First-principles data

r²SCAN predicts that W_Hf–C_O in HfZrO4 (Pc) (polar orthorhombic phase, Hf and Zr in alternate (001) planes, charge 0, at a 3-fold site of O, C1 symmetry, atom: the defect's C, with 1 W, 1 Hf, 1 Zr and 4 O as neighbours) has an on-site force constant (stiffest axis, with all other atoms held) of 48.0 eV/Å², an on-site force constant (middle axis, with all other atoms held) of 11.6 eV/Å² and an on-site force constant (softest axis, with all other atoms held) of 7.00 eV/Å². r²SCAN predicts that P_Si–B_C in 3C-SiC (F-43m) (3C polytype, charge 0, C3v symmetry, atom: the defect's B, with 1 P and 3 Si as neighbours) has an on-site force constant (stiffest axis, with all other atoms held) of 27.0 eV/Å², an on-site force constant (middle axis, with all other atoms held) of 25.2 eV/Å² and an on-site force constant (softest axis, with all other atoms held) of 25.1 eV/Å². r²SCAN gives P_N–Mn_Ga in wurtzite GaN (P6_3mc) (charge 0, C3v symmetry, atom: the defect's P, with 1 Mn and 3 Ga as neighbours) an on-site force constant (stiffest axis, with all other atoms held) of 19.6 eV/Å², an on-site force constant (middle axis, with all other atoms held) of 18.6 eV/Å² and an on-site force constant (softest axis, with all other atoms held) of 18.5 eV/Å². r²SCAN predicts that N_B in h-BN (at the measured lattice, charge +2, D3h symmetry, atom: the defect's N, with 3 N as neighbours) has an on-site force constant (stiffest axis, with all other atoms held) of 62.4 eV/Å², an on-site force constant (middle axis, with all other atoms held) of 61.9 eV/Å² and an on-site force constant (softest axis, with all other atoms held) of 18.1 eV/Å². r²SCAN gives C_S–C_S in 2H-MoS2 (P6_3/mmc) (2H polytype, at the measured lattice, charge -2, D3h symmetry, atom: the other of the defect's two C, with 1 C and 3 Mo as neighbours) an on-site force constant (stiffest axis, with all other atoms held) of 20.3 eV/Å², an on-site force constant (middle axis, with all other atoms held) of 20.1 eV/Å² and an on-site force constant (softest axis, with all other atoms held) of 14.5 eV/Å². r²SCAN gives Li_i–Cu_Ga in zinc-blende GaAs (F-43m) (charge -1, C3v symmetry, atom: the defect's Li, with 1 Cu, 3 Ga and 6 As as neighbours) an on-site force constant (stiffest axis, with all other atoms held) of 3.33 eV/Å², an on-site force constant (middle axis, with all other atoms held) of 2.56 eV/Å² and an on-site force constant (softest axis, with all other atoms held) of 2.55 eV/Å². r²SCAN gives H_i–V_Al in zinc-blende AlAs (charge 0, C3v symmetry, atom: the defect's H, with 1 As as neighbours) (remark: the ground state's spin is unsure) an on-site force constant (stiffest axis, with all other atoms held) of 18.0 eV/Å², an on-site force constant (middle axis, with all other atoms held) of 1.11 eV/Å², an on-site force constant (softest axis, with all other atoms held) of 1.11 eV/Å² and a harmonic zero-point energy with H less that with D of 59 meV. r²SCAN predicts that N_O in bixbyite In2O3 (Ia-3) (charge +3, C1 symmetry, atom: the defect's N, with 1 O and 1 In as neighbours) has an on-site force constant (stiffest axis, with all other atoms held) of 50.8 eV/Å², an on-site force constant (middle axis, with all other atoms held) of 5.84 eV/Å² and an on-site force constant (softest axis, with all other atoms held) of 2.51 eV/Å². r²SCAN predicts that C_O–C_O in α-Al2O3 (charge +1, C1 symmetry, atom: one of the defect's two C, with 1 C and 3 Al as neighbours) has an on-site force constant (stiffest axis, with all other atoms held) of 53.2 eV/Å², an on-site force constant (middle axis, with all other atoms held) of 17.4 eV/Å² and an on-site force constant (softest axis, with all other atoms held) of 12.9 eV/Å². r²SCAN predicts that O on N's site next to O on N's site in wurtzite AlN (P63mc) (charge 0, C1 symmetry, atom: the defect's O with the shorter distance to its nearest Al, with 3 Al as neighbours) has an on-site force constant (stiffest axis, with all other atoms held) of 23.2 eV/Å², an on-site force constant (middle axis, with all other atoms held) of 21.7 eV/Å² and an on-site force constant (softest axis, with all other atoms held) of 7.41 eV/Å². r²SCAN predicts that Ca_Zr–C_O in monoclinic ZrO2 (P2_1/c) (charge +4, at a 3-fold site of O, C1 symmetry, atom: the defect's C, with 3 O and 3 Zr as neighbours) has an on-site force constant (stiffest axis, with all other atoms held) of 77.9 eV/Å², an on-site force constant (middle axis, with all other atoms held) of 69.3 eV/Å² and an on-site force constant (softest axis, with all other atoms held) of 23.7 eV/Å². r²SCAN predicts that Si_P in zinc-blende InP (charge -1, Td symmetry, atom: the defect's Si, with 4 In as neighbours) has an on-site force constant (stiffest axis, with all other atoms held) of 11.6 eV/Å², an on-site force constant (middle axis, with all other atoms held) of 11.6 eV/Å² and an on-site force constant (softest axis, with all other atoms held) of 11.6 eV/Å². r²SCAN predicts that V_Al–N_O in rhombohedral LaAlO3 (R-3c) (charge +1, C1 symmetry, atom: the defect's N, with 2 O and 3 La as neighbours) has an on-site force constant (stiffest axis, with all other atoms held) of 38.9 eV/Å², an on-site force constant (middle axis, with all other atoms held) of 24.6 eV/Å² and an on-site force constant (softest axis, with all other atoms held) of 6.76 eV/Å². r²SCAN gives O_P–Mg_Ga in 3C-GaP (charge -2, Cs symmetry, atom: the defect's Mg, with 1 O, 3 P and 1 Ga as neighbours) an on-site force constant (stiffest axis, with all other atoms held) of 10.3 eV/Å², an on-site force constant (middle axis, with all other atoms held) of 5.57 eV/Å² and an on-site force constant (softest axis, with all other atoms held) of 3.90 eV/Å². r²SCAN predicts that Al on Ge's site next to P on Ge's site in alpha-quartz GeO2 (P3121) (charge 0, C1 symmetry, atom: the defect's Al, with 4 O as neighbours) has an on-site force constant (stiffest axis, with all other atoms held) of 33.7 eV/Å², an on-site force constant (middle axis, with all other atoms held) of 29.4 eV/Å² and an on-site force constant (softest axis, with all other atoms held) of 21.4 eV/Å². r²SCAN gives N_S in zinc-blende ZnS (charge -1, Td symmetry, atom: the defect's N, with 4 Zn as neighbours) an on-site force constant (stiffest axis, with all other atoms held) of 15.2 eV/Å², an on-site force constant (middle axis, with all other atoms held) of 15.2 eV/Å² and an on-site force constant (softest axis, with all other atoms held) of 15.2 eV/Å². r²SCAN gives N on O's site next to Si on Y's site in cubic Y2O3 (Ia-3) (charge -2, C1 symmetry, atom: the defect's N, with 1 Si, 3 Y and 1 O as neighbours) an on-site force constant (stiffest axis, with all other atoms held) of 29.4 eV/Å², an on-site force constant (middle axis, with all other atoms held) of 9.34 eV/Å² and an on-site force constant (softest axis, with all other atoms held) of 8.08 eV/Å². r²SCAN predicts that H_i–V_Be in bromellite (BeO) (charge 0, C1 symmetry, atom: the defect's H, with 1 O as neighbours) (remark: a nearby empty level may soften the modes too much) has an on-site force constant (stiffest axis, with all other atoms held) of 39.5 eV/Å², an on-site force constant (middle axis, with all other atoms held) of 3.74 eV/Å² and an on-site force constant (softest axis, with all other atoms held) of 2.45 eV/Å². r²SCAN predicts that V_Ga–Si_In in CuAu-type InGaAs2 (In and Ga in alternate (001) planes (the real alloy is mostly random), charge -2, C1 symmetry, atom: the defect's Si, with 4 As as neighbours) has an on-site force constant (stiffest axis, with all other atoms held) of 12.3 eV/Å², an on-site force constant (middle axis, with all other atoms held) of 10.0 eV/Å² and an on-site force constant (softest axis, with all other atoms held) of 9.72 eV/Å². r²SCAN predicts that H_i–V_B in c-BAs (charge -2, nearly C3v symmetry, atom: the defect's H, with 1 As as neighbours) (remark: the structure may be metastable in r2SCAN; may depend on the cell's size and k-points) has an on-site force constant (stiffest axis, with all other atoms held) of 14.9 eV/Å², an on-site force constant (middle axis, with all other atoms held) of 0.26 eV/Å² and a harmonic zero-point energy with H less that with D of 41 meV. r²SCAN gives N_Se–Li_Zn in zinc-blende ZnSe (charge -1, C3v symmetry, atom: the defect's N, with 3 Zn as neighbours) (remark: the cell may be too small) an on-site force constant (stiffest axis, with all other atoms held) of 13.1 eV/Å², an on-site force constant (middle axis, with all other atoms held) of 13.1 eV/Å² and an on-site force constant (softest axis, with all other atoms held) of 4.73 eV/Å². r²SCAN gives V_Zr–P_Si in ZrSiO4 (I4_1/amd) (charge -1, C1 symmetry, atom: the defect's O, with 1 O, 1 Si and 1 Zr as neighbours) an on-site force constant (stiffest axis, with all other atoms held) of 28.5 eV/Å², an on-site force constant (middle axis, with all other atoms held) of 21.9 eV/Å² and an on-site force constant (softest axis, with all other atoms held) of 5.90 eV/Å². r²SCAN predicts that V_W–O_Se in 2H-WSe2 (2H polytype, at the measured lattice, charge -1, Cs symmetry, atom: the defect's O, with 2 W as neighbours) (remark: the ground state's spin is unsure) has an on-site force constant (stiffest axis, with all other atoms held) of 20.2 eV/Å², an on-site force constant (middle axis, with all other atoms held) of 12.2 eV/Å² and an on-site force constant (softest axis, with all other atoms held) of 5.29 eV/Å². r²SCAN gives C_i–Sn_C in cubic diamond (C) (charge +1, Cs symmetry, atom: the defect's C, with 3 C as neighbours) (remark: the defect has a further local mode, which wasn't calculated) an on-site force constant (stiffest axis, with all other atoms held) of 112.3 eV/Å², an on-site force constant (middle axis, with all other atoms held) of 78.2 eV/Å² and an on-site force constant (softest axis, with all other atoms held) of 11.2 eV/Å².